Computed values

Within r²SCAN, Pt substituting for Pd (site 1 of 3) in Pd3Ni5Ge4 [Pm] (1 in 6) is found to have a substitution energy of 0.09 eV.
Iron replacing silicon (Fe_Si) in γ-Nb5Si3 (site fraction 1/12) was studied in r²SCAN, where its substitution energy equals 2.36 eV.
Palladium replacing ruthenium (Pd_Ru) (14-fold site) in orthorhombic Ru3AuAl4 [Pmmm, orthorhombic] (site fraction 1/12) was studied in LDA (remark: doubtful: it includes the strain energy of another functional's geometry), where its substitution energy equals -0.30 eV.
Antimony replacing platinum (Sb_Pt) in α-Pt2Si (site fraction 1/16) was studied in SevenNet-0 (machine-learned potential) (remark: doubtful), where its substitution energy equals 2.09 eV.
Within PBEsol, Hg substituting for Al in Au7Al3 [P63mc] (1 in 12) is found to have a substitution energy of 1.07 eV.
Within r²SCAN+D3(BJ), molybdenum replacing niobium (Mo_Nb) in tetragonal NbRu3Si2 [P4/mmm, tetragonal] (site fraction 1/4) is found to have a substitution energy of 0.50 eV.
Within r²SCAN, hafnium replacing tin (Hf_Sn) in tetragonal Sn2TiO4 [P42/mbc, tetragonal] (site fraction 1/8) (remark: doubtful) is found to have a substitution energy of -2.09 eV.
Niobium replacing hafnium (Nb_Hf) in trigonal HfZr2MoN4 [P3m1, trigonal] (site fraction 1/4) was studied in HSE06 (remark: doubtful: it includes the strain energy of another functional's geometry), where its substitution energy equals 0.68 eV.
Tin replacing gallium (Sn_Ga) in monoclinic Ca2Cu3Ga2 [C2/m, monoclinic] (site fraction 1/8) was studied in r²SCAN+SOC (remark: doubtful: it includes the strain energy of another functional's geometry), where its substitution energy equals 0.15 eV.
Within PET-OMat-S (machine-learned potential), gallium replacing cobalt (Ga_Co) in orthorhombic CoNiB [Fdd2, orthorhombic] (site fraction 1/8) is found to have a substitution energy of 0.72 eV.
Within HSE06+D3(BJ), antimony replacing tellurium (Sb_Te) (site 2 of 2) in monoclinic Pt3SSe3Te2 [Cm, monoclinic] (site fraction 1/12) is found to have a substitution energy of -0.16 eV.
Carbon replacing boron (C_B) (9-fold site) in orthorhombic HfNb2B4 [Immm, orthorhombic] (site fraction 1/20) was studied in PBEsol, where its substitution energy equals 1.60 eV.
Ruthenium replacing iridium (Ru_Ir) in cubic IrNi7 [Fm-3m, cubic] (site fraction 1/4) was studied in PET-OMat-S (machine-learned potential), where its substitution energy equals 0.52 eV.
Within PBEsol, cadmium replacing aluminum (Cd_Al) (5-fold site) in orthorhombic Al2SiO5 [Pnnm, orthorhombic] (site fraction 1/8) (remark: doubtful: two programs disagree under PBEsol) is found to have a substitution energy of 7.70 eV.
Zinc replacing platinum (Zn_Pt) in orthorhombic TaPt [Pmma, orthorhombic] (site fraction 1/16) was studied in PBEsol, where its substitution energy equals 1.41 eV.
Within PET-OMat-S (machine-learned potential), platinum replacing nickel (Pt_Ni) (5-fold site) in orthorhombic Sr2CuNi3Sb4 [C222, orthorhombic] (site fraction 1/9) is found to have a substitution energy of -0.58 eV.
Antimony replacing magnesium (Sb_Mg) in double perovskite Ba2MgMoO6 (site fraction 1/4) was studied in r²SCAN (remark: doubtful), where its substitution energy equals 5.88 eV.
Hf substituting for V (6-fold site) in NbV2 [P63/mmc] (1 in 24) was studied in SevenNet-0 (machine-learned potential), where its substitution energy equals 0.89 eV.
Within SevenNet-0 (machine-learned potential), phosphorus replacing oxygen (P_O) (next to 2 Cu) in orthorhombic Ca2CuO3 [Immm, orthorhombic] (site fraction 1/15) is found to have a substitution energy of 4.81 eV.
Strontium replacing molybdenum (Sr_Mo) in monoclinic MoAl5 [C2/c, monoclinic] (site fraction 1/6) was studied in r²SCAN, where its substitution energy equals 4.57 eV.
Within MACE-MPA-0 (machine-learned potential), sulfur replacing selenium (S_Se) (next to 2 Bi, 3 In and 1 La) in monoclinic LaIn2BiSe4 [P2/m, monoclinic] (site fraction 1/16) is found to have a substitution energy of 0.04 eV.
Within LDA, copper replacing nickel (Cu_Ni) in cubic MoPtNi4 [F-43m, cubic] (site fraction 1/16) (remark: doubtful: it includes the strain energy of another functional's geometry) is found to have a substitution energy of 0.42 eV.
Arsenic replacing sulfur (As_S) (site 2 of 2) in trigonal Pt3S2Se2Te2 [P3m1, trigonal] (site fraction 1/8) was studied in PET-MAD-S 1.6 (machine-learned potential) (remark: doubtful: it includes the strain energy of another functional's geometry), where its substitution energy equals 0.09 eV.
Chlorine replacing bromine (Cl_Br) in hexagonal LaBr3 (site fraction 1/18) was studied in MACE-MPA-0+D3(BJ) (machine-learned potential), where its substitution energy equals -0.41 eV.
Within PBEsol, Mn substituting for Si in B20 CoSi [P213] (1 in 16) (remark: doubtful) is found to have a substitution energy of 1.91 eV.
Within vdW-DF3-opt2, scandium replacing calcium (Sc_Ca) in cubic Ba2SrCa [F-43m, cubic] (site fraction 1/8) (remark: doubtful: it includes the strain energy of another functional's geometry) is found to have a substitution energy of 1.01 eV.
Within PBEsol, Ca substituting for Sr in SrPd4Ag [F-43m] (1 in 4) is found to have a substitution energy of -0.32 eV.
Within r²SCAN+D3(BJ), Cd substituting for Ga (site 4 of 6) in Ga3P2As [P3m1] (1 in 18) is found to have a substitution energy of 1.35 eV.
Within r²SCAN, copper replacing silver (Cu_Ag) (3-fold site) in trigonal Ag5Bi2O6 [P-31m, trigonal] (site fraction 1/15) is found to have a substitution energy of -0.29 eV.
Ag substituting for Hg in HgGa2Se3Te [P1] (1 in 5) was studied in WC (remark: doubtful: it includes the strain energy of another functional's geometry), where its substitution energy equals 1.09 eV.
Zinc replacing gallium (Zn_Ga) in tetragonal Sc2Ni4GaGe3 [P-4m2, tetragonal] (site fraction 1/4) was studied in GAM (remark: doubtful: it includes the strain energy of another functional's geometry), where its substitution energy equals 0.76 eV.
Vanadium replacing molybdenum in A15 Mo3Ge [Pm-3n, cubic] (site fraction 1/24) was studied in PET-MAD-S 1.6 (machine-learned potential), where its substitution energy equals -0.53 eV.